Computed values

Task: estimate the rev-vdW-DF2//r²SCAN+rVV10 result for the reaction HfCl4 → HfCl3* + Cl* at a full inhibitor layer of N,N-dimethylaniline (bound by PhNMe2 → C8H10N* + ½ H2; 2.0 per nm²) on clean W(110) (1.48 nm² cell) (remark: not checked against measurements).
Answer: ΔE‡ relative to the separated reactants -0.68 eV, activation barrier from the adsorbed state 0.17 eV, shift of the transition-state energy by the inhibitor, inhibited less uninhibited surface, each at its best site 1.93 eV and energy change of reaction from isolated reactants to adsorbed products -0.74 eV

Q: What does rev-vdW-DF2//r²SCAN+rVV10 give for the reaction Ru(tmm)(CO)3 → C7H5O3Ru* + H* (by C-H scission; Ru(tmm)(CO)3 = tricarbonyl(trimethylenemethane)ruthenium) at a full inhibitor layer of methanethiol (bound by MeSH → CH3S* + ½ H2; 6.3 per nm²), less one molecule per cell, on clean Ru(0001) (1.57 nm² cell) (remark: not checked against measurements; an unconfirmed saddle; the inhibitors move aside, over an unknown barrier)?
A: The ΔE‡ relative to the separated reactants is 0.38 eV, the activation barrier from the adsorbed state is 0.87 eV and the shift of the transition-state energy by the inhibitor, inhibited less uninhibited surface, each at its best site is 3.42 eV.

Task: estimate the r²SCAN+rVV10 result for the reaction O-H* + RuO4 → O-RuO3(OH)* at a full inhibitor layer of butylphosphonic acid (bound by BuPO3H2 + OH* → PC4H10O3* + H2O; 3.4 per nm²), less one molecule per cell, on amorphous SiO2 surface bearing 4.1 OH groups per nm² (1.45 nm² cell) (remark: not checked against measurements; an unconfirmed saddle; one patch of a glass that a learned potential made; the slab has a lower form).
Answer: ΔE‡ relative to the separated reactants 0.82 eV, activation barrier from the adsorbed state 1.47 eV and shift of the transition-state energy by the inhibitor, inhibited less uninhibited surface, each at its best site 0.18 eV

Task: estimate the HSE06-D3(BJ)//r²SCAN+rVV10 result for the reaction Hf(NMe2)4 → HfC8H24N4(H)* (in which the surface's O-H bond parts, with what it took from the surface in brackets; Hf(NMe2)4 = tetrakis(dimethylamido)hafnium) at a full inhibitor layer of (dimethylamino)trimethylsilane (bound by SiMe3(NMe2) + H* → SiC3H9* + C2H7N; 2.5 per nm²) on amorphous HfO2 surface bearing 6.7 OH groups per nm² (1.19 nm² cell) (remark: not checked against measurements; one patch of a glass that a learned potential made).
Answer: ΔE‡ relative to the separated reactants -0.55 eV, activation barrier from the adsorbed state 0.51 eV and shift of the transition-state energy by the inhibitor, inhibited less uninhibited surface, each at its best site 1.92 eV

Task: estimate the PBE0-D3(BJ) on r²SCAN+rVV10 geometries result for the reaction Si-CH3 + HCl → Si-Cl + CH4 of one molecule with one Si-CH3 bond in organosilica glass (SiCOH) with Si:CH3 = 3:1 (model composition Si30C10O55H30) (at one 1.84 Å bond picked for a low product, with the attacked Si bonded to 3 O and 1 C, and the leaving C to 3 H and 1 Si at angles of 111°, 111° and 111° to the bond) (remark: barely checked against measurements; the glass is a bond-switching model; probably about 0.2 eV too low, to judge by coupled cluster on molecules).
Answer: barrier height ΔE‡ relative to the infinitely separated molecule and glass 1.91 eV and ETS − E(lowest state of the molecule beside the bond) 2.33 eV

Q: What does r²SCAN on r²SCAN+rVV10 geometries give for the reaction Si-C + HCl → Si-Cl + H-C of one molecule with one Si-C bond in organosilicate glass (SiCOH) with CH2 as a quarter of its bridges (modelled as Si32C16O48H32) (at one 1.84 Å bond picked as typical, with the attacked Si bonded to 3 O and 1 C, and the leaving C to 2 H and 2 Si at angles of 105°, 106° and 132° to the bond) (remark: barely checked against measurements; the glass is a bond-switching model; probably about 0.2 eV too low, to judge by coupled cluster on molecules)?
A: The barrier height ΔE‡ relative to the infinitely separated molecule and glass is 1.91 eV and the ETS − E(lowest state of the molecule beside the bond) is 2.08 eV.

Q: What does optB88-vdW//r²SCAN+rVV10 give for the reaction [CH3O3S]* + MoO2Cl2 → Cl* + [CH3O3S]MoO2Cl at a full inhibitor layer of methanesulfonic acid (bound by MeSO3H + OH* → CH3SO3* + H2O; 3.6 per nm²), less one molecule per cell, on amorphous Al2O3 surface bearing 7.2 OH groups per nm² (1.11 nm² cell) (remark: not checked against measurements; one patch of a glass that a learned potential made; the slab has a lower form)?
A: The ΔE‡ relative to the separated reactants is 0.41 eV, the activation barrier from the adsorbed state is 1.70 eV, the energy change of reaction from isolated reactants to adsorbed products is -0.78 eV and the energy of the separated products relative to the separated reactants is 0.79 eV.

Task: estimate the r²SCAN+rVV10 result for the reaction Si-N + HF → Si-F + H-N of one molecule with one Si-N bond in non-crystalline SiBCN with 8 atom % H (represented by Si28B24N54C8H10) (at one 1.8 Å bond picked for a low transition state, with the attacked Si bonded to 3 N and 1 C, and the leaving N to 3 Si at angles of 100° and 107° to the bond) (remark: barely checked against measurements; the glass is a bond-switching model; this glass's gap and easiest reactions may be those of defects; probably about 0.2 eV too low, to judge by coupled cluster on molecules; the attacked bond doesn't fully break).
Answer: barrier height ΔE‡ relative to the infinitely separated molecule and glass -0.34 eV and ETS − E(lowest state of the molecule beside the bond) 0.57 eV

Q: What does ωB97M-V//r²SCAN+rVV10 give for the reaction O-H* + Ru(tmm)(CO)3 → O-Ru(CO)3(tmm·H)* (Ru(tmm)(CO)3 = tricarbonyl(trimethylenemethane)ruthenium) at a full inhibitor layer of bis(dimethylamino)dimethylsilane (bound by SiMe2(NMe2)2 + H* → SiC4H12N* + C2H7N; 2.0 per nm²), less one molecule per cell, on (0001) surface of β-Si3N4 with 6.0 OH and 6.0 NH groups per square nanometre (1.50 nm² cell) (remark: not checked against measurements; the slab has a lower form)?
A: The ΔE‡ relative to the separated reactants is 0.73 eV, the activation barrier from the adsorbed state is 1.50 eV, the shift of the transition-state energy by the inhibitor, inhibited less uninhibited surface, each at its best site is -0.10 eV and the energy change of reaction from isolated reactants to adsorbed products is -0.60 eV.

Q: What does rev-vdW-DF2//r²SCAN+rVV10 give for the reaction [C5H7O2]* + Mo(MeCp)(CO)2(NO) → [C5H7O2]Mo(MeCp)(CO)(NO)* + CO (Mo(MeCp)(CO)2(NO) = dicarbonyl(methylcyclopentadienyl)(nitrosyl)molybdenum) at a full inhibitor layer of acetylacetone (enol) (bound by Hacac → C5H7O2* + ½ H2; 3.4 per nm²), less one molecule per cell, on bare TiN(100) slab (1.78 nm² cell) (remark: not checked against measurements; an unconfirmed saddle)?
A: The ΔE‡ relative to the separated reactants is 1.71 eV and the activation barrier from the adsorbed state is 2.15 eV.

Q: What does HSE06-D3(BJ)//r²SCAN+rVV10 give for the etch step *Ga + *OH + HF(g) + H2O(g) → *Ga-F + H2O(g) + H2O(g) (HF turning OH into H2O, with H2O as the proton's relay) on GaN(0001) with 75% of the surface Ga atoms terminated by OH and 25% by H2O (1.05 nm² cell) (remark: not checked against measurements; a barrierless path may exist; a lower path may exist; the polar slab has an unscreened field; the surface is metastable, as it has a lower form)?
A: The saddle-point energy relative to the separated reactants is -0.81 eV and the barrier for the reverse step, starting from an intermediate is 0.49 eV.

Task: estimate the r²SCAN+rVV10 result for the reaction O-[C3H9Si]* + MoCl5 → O-MoCl4* + [C3H9Si]Cl at a full inhibitor layer of (dimethylamino)trimethylsilane (bound by SiMe3(NMe2) + H* → SiC3H9* + C2H7N; 2.8 per nm²) on Cu2O(100) with 5.6 bridging OH per 100 Å² (model for the native oxide on copper) (1.43 nm² cell) (remark: not checked against measurements; an unconfirmed saddle).
Answer: ΔE‡ relative to the separated reactants 1.30 eV

Task: estimate the r²SCAN+rVV10 result for the reaction Si-H + H2 → Si-H + H2 of one molecule with one Si-H bond in a-SiC:H with 42 at.% H (modeled as Si40C44H60) (mean over 3 typical bonds) (remark: barely checked against measurements; the glass is a bond-switching model; probably about 0.2 eV too low, to judge by coupled cluster on molecules).
Answer: barrier height ΔE‡ relative to the infinitely separated molecule and glass 2.68 eV and ETS − E(lowest state of the molecule beside the bond) 2.53 eV

Task: estimate the r²SCAN+rVV10 result for the reaction Si-OH + H2O → Si-OH + H2O of one molecule with one Si-OH bond in amorphous SiO2 with one OH group to six Si (modelled as Si36O75H6) (at one 1.6 Å bond picked as typical, with the attacked Si bonded to 4 O, and the leaving O to 1 H and 1 Si at an angle of 126° to the bond) (remark: barely checked against measurements; the glass is a bond-switching model; probably about 0.2 eV too low, to judge by coupled cluster on molecules).
Answer: barrier height ΔE‡ relative to the infinitely separated molecule and glass 0.81 eV

Task: estimate the PBE0-D3(BJ) on r²SCAN+rVV10 geometries result for the reaction Si-O + HF → Si-F + H-O of one molecule with one Si-O bond in amorphous phase of Al2SiO5 (mean over 2 typical bonds) (remark: barely checked against measurements; a learned potential made the glass; probably about 0.2 eV too low, to judge by coupled cluster on molecules; the search is unsure in glasses with a metal; the molecule may have easier ways to react; at some sites it includes a lasting rearrangement of the glass).
Answer: barrier height ΔE‡ relative to the infinitely separated molecule and glass 1.13 eV

Task: estimate the optB88-vdW//r²SCAN+rVV10 result for the reaction MoCl5 → MoCl4* + Cl* at a full inhibitor layer of trimethoxy(propyl)silane (bound by Si(nPr)(OMe)3 + H* → SiC5H13O2* + CH4O; 2.3 per nm²) on monoclinic ZrO2(-111), hydroxylated (4.5 bridging OH per nm²) (1.33 nm² cell) (remark: not checked against measurements; a higher saddle may lie on the way; from a constrained structure, not a true saddle).
Answer: ΔE‡ relative to the separated reactants 2.22 eV, activation barrier from the adsorbed state 2.78 eV and shift of the transition-state energy by the inhibitor, inhibited less uninhibited surface, each at its best site 4.95 eV

Task: estimate the r²SCAN on r²SCAN+rVV10 geometries result for the reaction Si-O + NH3 → Si-NH2 + H-O of one molecule with one Si-O bond in organosilicate glass (SiCOH) with CH3/Si = 2/3 (Si27C18O45H54 model) (at one 1.63 Å bond picked for a low product, with the attacked Si bonded to 3 O and 1 C, and the leaving O to 2 Si at an angle of 138° to the bond) (remark: barely checked against measurements; the glass is a bond-switching model; probably about 0.2 eV too low, to judge by coupled cluster on molecules).
Answer: barrier height ΔE‡ relative to the infinitely separated molecule and glass 1.21 eV and ETS − E(lowest state of the molecule beside the bond) 0.67 eV

Q: What does rev-vdW-DF2//r²SCAN+rVV10 give for the reaction [C5H13O2Si]* + Ru(tmm)(CO)3 → [C5H13O2Si]Ru(tmm)(CO)2* + CO (Ru(tmm)(CO)3 = tricarbonyl(trimethylenemethane)ruthenium) at a full inhibitor layer of trimethoxy(propyl)silane (bound by Si(nPr)(OMe)3 + H* → SiC5H13O2* + CH4O; 2.0 per nm²) on amorphous TiO2 surface bearing 4.1 OH groups per nm² (1.46 nm² cell) (remark: not checked against measurements; an unconfirmed saddle; one patch of a glass that a learned potential made)?
A: The ΔE‡ relative to the separated reactants is 1.13 eV and the activation barrier from the adsorbed state is 1.71 eV.

Q: What does HSE06-D3(BJ)//r²SCAN+rVV10 give for the reaction O-H* + MoO2Cl2 → O-MoO2Cl* + HCl at a full inhibitor layer of aniline (bound by aniline + OH* → C6H6N* + H2O; 2.7 per nm²), less one molecule per cell, on model native oxide of Mo: a-MoO3, 4.1 OH nm⁻² (1.46 nm² cell) (remark: not checked against measurements; from a constrained structure, not a true saddle; one patch of a glass that a learned potential made)?
A: The ΔE‡ relative to the separated reactants is 0.00 eV and the shift of the transition-state energy by the inhibitor, inhibited less uninhibited surface, each at its best site is -0.26 eV.

Task: estimate the ωB97M-V//r²SCAN+rVV10 result for the reaction N-H* + Hf(NO3)4 → N-Hf(NO3)3* + HNO3 on AlN(0001), with NH2 on three in four of the top Al atoms and NH3 on the rest (1.00 nm² cell) (remark: r2SCAN+rVV10 missed its lab check on barriers; a higher saddle may lie on the way; the polar slab has an unscreened field).
Answer: ΔE‡ relative to the separated reactants 1.10 eV

Q: What does rev-vdW-DF2//r²SCAN+rVV10 give for the reaction O-[C3H9Si]* + HfCl4 → O-HfCl3* + [C3H9Si]Cl at a full inhibitor layer of (dimethylamino)trimethylsilane (bound by SiMe3(NMe2) + H* → SiC3H9* + C2H7N; 3.9 per nm²), less one molecule per cell, on amorphous Ta2O5 surface bearing 4.7 OH groups per nm² (1.27 nm² cell) (remark: not checked against measurements; one patch of a glass that a learned potential made; the slab has a lower form)?
A: The ΔE‡ relative to the separated reactants is 1.38 eV, the activation barrier from the adsorbed state is 1.97 eV, the energy change of reaction from isolated reactants to adsorbed products is 0.54 eV and the energy of the separated products relative to the separated reactants is 0.01 eV.

Task: estimate the rev-vdW-DF2//r²SCAN+rVV10 result for the reaction [C4H10O3P]* + Ru(tmm)(CO)3 → [C4H10O3P]Ru(tmm)(CO)2* + CO (Ru(tmm)(CO)3 = tricarbonyl(trimethylenemethane)ruthenium) at a full inhibitor layer of butylphosphonic acid (bound by BuPO3H2 + OH* → PC4H10O3* + H2O; 1.4 per nm²), less one molecule per cell, on native oxide of tungsten, modeled as amorphous WO3 with 4.1 OH per nm² (1.46 nm² cell) (remark: not checked against measurements; an unconfirmed saddle; one patch of a glass that a learned potential made).
Answer: ΔE‡ relative to the separated reactants 1.56 eV and activation barrier from the adsorbed state 2.18 eV

Task: estimate the r²SCAN on r²SCAN+rVV10 geometries result for the reaction Si-O + HCl → Si-Cl + H-O of one molecule with one Si-O bond in fluorosilicate glass (SiOF) with 7% F (modelled as Si36F8O68) (at one 1.62 Å bond picked for a low product, with the attacked Si bonded to 1 F and 3 O, and the leaving O to 2 Si at an angle of 135° to the bond) (remark: barely checked against measurements; the glass is a bond-switching model; probably about 0.2 eV too low, to judge by coupled cluster on molecules).
Answer: barrier height ΔE‡ relative to the infinitely separated molecule and glass 1.42 eV and ETS − E(lowest state of the molecule beside the bond) 1.58 eV

Task: estimate the rev-vdW-DF2 on r²SCAN+rVV10 geometries result for the reaction La-O + H2O → La-OH + H-O of one molecule with one La-O bond in amorphous phase of LaAlO3 (at one 2.5 Å bond picked as typical, with the attacked La bonded to 8 O, and the leaving O to 1 Al and 3 La at angles of 92°, 98° and 104° to the bond) (remark: barely checked against measurements; a learned potential made the glass; other bonds change too; probably about 0.2 eV too low, to judge by coupled cluster on molecules; the search is unsure in glasses with a metal; the attacked bond doesn't fully break; a higher saddle may lie on the way).
Answer: barrier height ΔE‡ relative to the infinitely separated molecule and glass 0.55 eV

Q: What does RPBE//r²SCAN+rVV10 give for the reaction Ru(EtCp)2 → C14H17Ru* + H* (by C-H scission; Ru(EtCp)2 = bis(ethylcyclopentadienyl)ruthenium) on clean Mo(110) (1.12 nm² cell) (remark: r2SCAN+rVV10 missed its lab check on barriers; crowded by its periodic images)?
A: The ΔE‡ relative to the separated reactants is 0.28 eV.

Q: What does optB88-vdW//r²SCAN+rVV10 give for the reaction RuO4 → RuO4* (between the inhibitors) at a full inhibitor layer of 1,2,4-triazole (bound by triazole → C2H2N3* + ½ H2; 5.4 per nm²) on clean Cu(111) (1.48 nm² cell) (remark: not checked against measurements; the inhibitors move aside, over an unknown barrier; the top may be a constrained point on the way into the layer)?
A: The ΔE‡ relative to the separated reactants is -0.17 eV and the activation barrier from the adsorbed state is 0.37 eV.

Task: estimate the rev-vdW-DF2 on r²SCAN+rVV10 geometries result for the reaction Y-O + H2O → Y-OH + H-O of one molecule with one Y-O bond in amorphous Y2Si2O7 (at one 2.31 Å bond picked as typical, with the attacked Y bonded to 7 O, and the leaving O to 1 Si and 2 Y at angles of 87° and 127° to the bond) (remark: barely checked against measurements; a learned potential made the glass; other bonds change too; probably about 0.2 eV too low, to judge by coupled cluster on molecules; the search is unsure in glasses with a metal; the highest of 2 saddles; the H passes by way of another atom; the attacked bond doesn't fully break).
Answer: barrier height ΔE‡ relative to the infinitely separated molecule and glass 0.70 eV